Simulation summary

Within PBE+U, PtCoLiO4 (Imma) is found to have a formation energy of -1.49 eV per atom.

PtSn2S5Se (P3m1) was studied in PET-OMat-S+D3(BJ) (machine-learned potential), where its formation energy equals -0.48 eV per atom.

Within DFT-PBEsol, Ta2MoC3 (I4/mmm) (remark: doubtful: it includes the strain energy of another functional's geometry) is found to have a formation energy of -0.47 eV per atom.

Within SevenNet-0 (machine-learned potential), Nd2Se3 (P-3m1) is found to have a formation energy of -1.82 eV per atom. In experiments on Nd2Se3 (I-43d), the formation enthalpy is -941.4 kJ/mol.

Within DFT-PBEsol, SnGaCu (I4mm) is found to have a formation energy of 0.07 eV per atom.

Cr2LaP2 (Pmmn) was studied in DFT-PBE, where its formation energy equals -0.63 eV per atom.

Rh10FeNb5C4 (P4/m) was studied in DFT-PBE, where its formation energy equals 0.06 eV per atom.

Within MACE-MPA-0 (machine-learned potential), Ruddlesden-Popper SnBa2O4 is found to have a formation energy of -2.47 eV per atom.

Within DFT (r2SCAN), V4BiLiO12 (P-1) is found to have a formation energy of -2.38 eV per atom.

Within SevenNet-0 (machine-learned potential), VZr3C4 (Pm-3m) is found to have a formation energy of -0.56 eV per atom.

maldonite (BiAu2) was studied in PET-MAD-S 1.6 (machine-learned potential), where its formation energy equals 0.02 eV per atom.

MnPdCo2 (P2_1/m) was studied in MACE-MPA-0 (machine-learned potential), where its formation energy equals 0.08 eV per atom.